Computed values

According to DD-r²SCAN, the Ta interstitial (Ta_i) in m-HfO2 (lowest-energy structure taken separately for each charge) (remark: not checked against measurements) has a lowest diagonal component of the elastic dipole tensor in its principal axes, for charge state -1 and a Fermi level at the valence band edge (positive if it swells the crystal) of 6.3 eV, an intermediate principal double-force moment of the defect (elastic dipole, positive = expansive), charge -1, Fermi level at the top of the valence band of 17.2 eV and a maximum eigenvalue of the elastic dipole tensor Pij for q = -1 and EF = E_VBM (positive = expansive) of 33.1 eV.